Calculated properties

When the step in which adsorbed CH3C(O)2CHC(CH3)O and adsorbed O react to give adsorbed CH3C(O)2CHC(CH2)O and adsorbed OH on Mo(110) is calculated with optB88-vdW//rev-vdW-DF2 (remark: the same calculation in rev-vdW-DF2 missed its lab check; the barrier may be too low, as DFT didn't follow the whole path), the transition-state energy relative to the separately adsorbed reactants is 1.27 eV.